Simulation summary

Task: estimate the r2SCAN meta-GGA result for the ordered Hg₀.₈Zn₀.₂Se₀.₄Te₀.₆ (100) surface (Imm2, no. 44) (6.6 Å thick layer).
Answer: conduction band minimum below the vacuum level 4.29 eV

Task: estimate the HSE06 hybrid DFT result for Co substituting for Sc in YScO3 (Pnma) (1 in 8).
Answer: substitutional energy 6.30 eV

Task: estimate the DFT (PBEsol) result for a Li dopant on a Pd site (Li_Pd) in PdTa (P4/nmm, no. 129) (sublattice concentration 1/16).
Answer: density of states within about 0.4 eV of the Fermi energy 0.651 states/eV per atom

Task: estimate the r2SCAN meta-GGA result for PdScLa₂O₆ (C2/m, no. 12).
Answer: a-axis lattice constant 10.05 Å, b 5.575 Å and lattice parameter c 5.655 Å

Task: estimate the DFT (PBEsol) result for the In₃Mg₈ (110) surface (C2/m, no. 12) (8.1 Å thick layer).
Answer: density of states within about 0.2 eV of the Fermi energy 0.472 states/eV per atom

Task: estimate the LAK result for IrLi₂I₃Br₃ (P1, no. 1) (remark: doubtful: it includes the strain energy of another functional's geometry).
Answer: formation enthalpy -0.97 eV per atom

Task: estimate the HSE06 hybrid DFT result for an Ir dopant on a Co site (Ir_Co) in Co₃SrGe₂ (P6/mmm, no. 191) (sublattice concentration 1/18).
Answer: density of states within about 0.4 eV of the Fermi energy 0.321 states/eV per atom

Q: What does r2SCAN+D3(BJ)-ATM give for a Se dopant on a Cl site (Se_Cl) in KO₂Cl (Cmcm, no. 63) (sublattice concentration 1/8) (remark: doubtful: the result may have an error that comes from the set-up or the analysis)?
A: The largest local magnetic moment (spin contribution) is 0.181 μB.

Task: estimate the r2SCAN+rVV10 result for an Ag dopant on a Pd site (Ag_Pd) in B20 AlPd (sublattice concentration 1/16).
Answer: density of states within about 0.4 eV of the Fermi energy 0.209 states/eV per atom

Task: estimate the r2SCAN meta-GGA result for the Sn₃NiPd₂La₃ (101̄0) surface (P6̄2m, no. 189) (19.7 Å thick layer).
Answer: average nearest-neighbor distance ⟨dNN⟩ 2.888 Å, film thickness measured between the outermost atomic centers 18.42 Å and minimum atomic pair distance r_min 2.716 Å

Q: What does HSE06 hybrid DFT give for Al₂IrLa (R3m, no. 160)?
A: The density of states within about 0.4 eV of the Fermi energy is 0.554 states/eV per atom.

Task: estimate the DFT (PBEsol) result for the (0001) surface of UPt3 (P63/mmc) (5.0 Å film).
Answer: surface energy γ 1.56 J m⁻²

Task: estimate the HSE06 hybrid DFT result for a neutral In-site vacancy (V_In) (site 5 of 6) in ordered In₀.₇₅Ga₀.₂₅P₀.₃₇₅As₀.₆₂₅ (P1, no. 1) (32-atom cell, chemical potentials of the pure elements) (remark: doubtful: it includes the strain energy of another functional's geometry).
Answer: ΔEf 4.62 eV

Q: What does SCAN+rVV10 give for Ir substituting for V in WV2O6 (P42/mnm) (1 in 8)?
A: The density of states within about 0.4 eV of the Fermi energy is 0.243 states/eV per atom, the spin polarization near EF is 96.31 %, the cell spin magnetic moment is 14 μB and the largest local magnetic moment (spin contribution) is 1.823 μB.

Q: What does DFT-LDA give for MnTe2 (P-3m1)?
A: The density of states within about 0.2 eV of the Fermi energy is 0.781 states/eV per atom, the mean Fermi velocity ⟨vF⟩ is 3.217 10⁵ m/s, the spin polarization near EF is -48.71 % and the largest local magnetic moment (spin contribution) is 2.406 μB.
As measured, MnTe2 (pyrite, Pa-3) has an ordered moment of 5 μB (for Mn).

Task: estimate the PBEsol+DMFT result for a neutral Al-site vacancy (V_Al) in Al₃AuRh₂Zr₃ (P6̄2m, no. 189) (27-atom simulation cell).
Answer: largest paramagnetic-state d-shell local moment at long times 0.020 μB and instantaneous d-shell moment (maximum over sites) 1.224 μB

Q: What does r2SCAN meta-GGA give for the NiPdCo (100) surface (C2/m, no. 12) (21.3 Å thick layer)?
A: The density of states within about 0.2 eV of the Fermi energy is 0.838 states/eV per atom, the spin polarization near EF is -68.41 % and the largest local magnetic moment (spin contribution) is 2.152 μB.

Q: What does MS0 give for Rh₁₆ReNb₁₅ (I4/mmm, no. 139)?
A: The density of states within about 0.4 eV of the Fermi energy is 0.741 states/eV per atom.

Q: What does r2SCAN+rVV10 give for the (100) surface of YCoSi (P4/nmm) (7.8 Å film)?
A: The density of states within about 0.2 eV of the Fermi energy is 0.576 states/eV per atom.

Task: estimate the r2SCAN meta-GGA result for Ru substituting for Ge in Bi2Ge3O9 (P63/m) (1 in 6) (remark: doubtful: it includes the strain energy of another functional's geometry).
Answer: substitutional energy 3.62 eV

Task: estimate the DFT (PBEsol) result for the (11-20) surface of SrZnSi (P63/mmc) (6.4 Å film).
Answer: density of states within about 0.2 eV of the Fermi energy 0.520 states/eV per atom

Q: What does HSE06@PBE give for the PbSO₃ (010) surface (P2₁/m, no. 11) (10.6 Å thick layer)?
A: The calculated direct band gap is 4.147 eV.

Task: estimate the DFT (PBEsol) result for NaLiPbGeCl6 (R3).
Answer: hole effective mass mh* harmonically averaged over directions 1.048 m_0, Hill-averaged shear modulus GH 6.52 GPa, Hill-averaged Young's modulus 17.27 GPa, elastic modulus C11 26.57 GPa, elastic modulus C12 15.47 GPa and elastic modulus C13 11.52 GPa

Q: What does MACE-MPA-0 (machine-learned potential) give for the ScCaSb (100) surface (I4/mmm, no. 139) (6.7 Å thick layer)?
A: The surface energy γ is 0.78 J m⁻².